{"formula": "m-HfO2", "case": "Ta–Zr defect pair (Ta_Hf–Zr_Hf), charge 0, spin 1/2, about C1 symmetry, nucleus: Hf with 7 O at 2.05 to 2.25 Å, 4.04 Å from the atom with the most spin", "xc": "DD-PBE0 on HSE06 geometries", "remark": "hardly checked against measurements for such a metal; the isotropic part lacks core polarization", "isotropic ¹⁷⁷Hf hyperfine coupling a [MHz]": 6.51, "axial ¹⁷⁷Hf hyperfine coupling b (A∥ = a + 2b) [MHz]": 0.56}